formula; symmetry; system; theory; result; measured
M-YTaO4; C2/c; Mg substituting for Y, 1 in 4; r2SCAN; "lattice constant a 6.959 Å; lattice constant b 10.92 Å; lattice constant c 5.015 Å; mean distance from the doped site to its 8 nearest neighbours 2.356 Å; change in volume per atom -1.756 %"; -
ordered Ge0.5Si0.5O2; Pc, monoclinic; -; LDA; "lattice constant a 4.974 Å; lattice constant b 5.034 Å; lattice constant c 8.528 Å"; -
AgI4Sb; P3m1, trigonal; Zn-for-Sb substitution, 1 of 4 replaced; PBE+D3(BJ); "lattice constant a 4.247 Å; lattice constant c 12.65 Å; mean distance from the doped site to its 6 nearest neighbours 2.927 Å; change in volume per atom -1.662 %"; -
AlGa2N3; P3m1, trigonal; C-for-N substitution (site 1 of 6), with 5.56% carbon; PBEsol; "lattice constant a 3.159 Å; lattice constant c 15.47 Å; mean distance from the doped site to its 4 nearest neighbours 1.957 Å; change in volume per atom 0.741 %"; -
ordered In0.5Ga0.5AlO3; R3, rhombohedral; W-for-In substitution, 1 of 4 replaced; PBE; "lattice constant a 5.070 Å; lattice constant c 13.49 Å; mean distance from the doped site to its 6 nearest neighbours 2.127 Å; change in volume per atom 0.018 %"; -
ordered Ga0.25Al0.75Sb; P-4m2, tetragonal; Si-for-Sb substitution (next to 2 Al and 2 Ga), 1 of 16 replaced; LDA; "lattice constant a 4.288 Å; lattice constant c 12.22 Å; mean distance from the doped site to its 4 nearest neighbours 2.425 Å; change in volume per atom -1.632 %"; -
antimony sulfide (Sb2S3); R-3m, rhombohedral; (0001) biaxial strain, ε∥ = +1.5%; PBE+D3(BJ); "lattice constant a 3.938 Å; lattice constant c 26.75 Å"; -
hexagonal silver(I) oxide; -; -; r2SCAN; "lattice constant a 3.179 Å; lattice constant c 4.881 Å; density 9.007 g/cm³; mean distance to the nearest neighbour 2.314 Å; mean distance from O to its 6 nearest neighbours 2.314 Å"; "a = 3.072, c = 4.941 Å (anti-CdI2 type, high-temperature/high-pressure form); Ag2O (Pn-3m): density 7200 kg/m³"
C3HfTa2; P-3m1, trigonal; B-for-C substitution (next to 3 Hf and 3 Ta), 1 of 12 replaced; PBEsol; "lattice constant a 3.184 Å; lattice constant c 7.805 Å; mean distance from the doped site to its 6 nearest neighbours 2.279 Å; change in volume per atom 0.763 %"; -
ordered TiGa0.25Al0.75; Pmmm, orthorhombic; Zr-for-Ti substitution, 1 of 16 replaced; PBE; "lattice constant a 2.839 Å; lattice constant b 5.666 Å; lattice constant c 8.115 Å; mean distance from the doped site to its 12 nearest neighbours 2.895 Å; change in volume per atom 1.266 %"; -
ordered W0.75Mo0.25S2; P-6m2, hexagonal; vanadium-for-Mo substitution, 1 of 4 replaced; r2SCAN+D3(BJ); "lattice constant a 3.172 Å; lattice constant c 24.56 Å; mean distance from the doped site to its 6 nearest neighbours 2.344 Å; change in volume per atom -0.671 %"; -
TaSi5C6; P3m1; Al substituting for Si (site 4 of 5), 1 in 20; PBEsol; "lattice constant a 3.129 Å; lattice constant c 15.62 Å; mean distance from the doped site to its 4 nearest neighbours 1.980 Å; change in volume per atom 0.673 %"; -
BaO3Re; Pm-3m, cubic; -; r2SCAN; lattice constant a 4.033 Å; -
ordered Ta0.5Nb0.5N; Pmma, orthorhombic; -; PBE; "lattice constant a 5.596 Å; lattice constant b 2.977 Å; lattice constant c 5.154 Å"; -
ordered Ba2Mg0.5Zn0.5As2; I222, orthorhombic; Cs-for-Ba substitution, with 12.5% cesium; PBE; "lattice constant a 6.646 Å; lattice constant b 7.131 Å; lattice constant c 13.75 Å; mean distance from the doped site to its 8 nearest neighbours 3.602 Å; change in volume per atom 1.621 %"; -
Fe2Lu; Fd-3m, cubic; Cu-for-Fe substitution, 1 of 16 replaced; PBEsol; "lattice constant a 7.034 Å; mean distance from the doped site to its 6 nearest neighbours 2.537 Å; change in volume per atom 1.037 %"; -